ordered SbNTe0.5Se0.5 in P-1, no. 2 / rVV10 / reciprocal of the direction-averaged inverse hole effective mass 0.246 mₑ / largest normal-mode wavenumber at the simulation cell's Brillouin-zone center 2295 1/cm